Simulation summary

- Li₆Tl₃In (P2₁/m, #11): DFT-r2SCAN volume-normalised absorption cross-section of a small spherical particle in water over 400–700 nm 9.8 μm²/μm³, volume-normalised absorption cross-section of a small spherical particle in water over 700–1350 nm 2.6 μm²/μm³
- C₃H₁₀Mn₂N₂Se₂ (Cmc2₁, #36): r2SCAN+rVV10 single-crystal elastic constant C11 65.1 GPa, single-crystal elastic constant C12 22.4 GPa, single-crystal elastic constant C13 21.6 GPa, single-crystal elastic constant C22 35.0 GPa, single-crystal elastic constant C23 9.8 GPa, single-crystal elastic constant C33 42.4 GPa
- C₁₄H₁₄CuN₈O₁₂ (P1̄, #2): r2SCAN+rVV10 Cu-site Vzz -12.8 ×10²¹ V/m², ηQ(Cu) 0.10, modulus of the copper nuclear quadrupole coupling e²Qq/h 68.0 MHz, frequency of the uppermost Cu NQR line 34.0 MHz
- CsEu(BH₄)₃ (P2₁2₁2, #18): DFT-r2SCAN separation of the two highest valence bands in the VBM spin channel 0.00 eV
- Ba₂Pd₂Ag (Immm, #71): DFT-r2SCAN Ba 5d PDOS at EF (states/eV/Ba atom) 0.47, Pd 4d PDOS at EF (states/eV/Pd atom) 0.12, Ag 4d PDOS at EF (states/eV/Ag atom) 0.033
- Mg₃Co₂In₇ (C2/c, #15): DFT-r2SCAN magnetic moment on the cobalt atom 0.80 μ_B
- Rb3CePu2Te6 (C2/m): DFT-HSE06 computed direct band gap 2.21 eV
- Sc₆GaTe₃S₂ (C2/m, #12): DFT-r2SCAN mean Sc Bader volume 11.9 Å^3, mean Ga Bader volume 30.8 Å^3, mean Te Bader volume 36.2 Å^3, mean S Bader volume 26.9 Å^3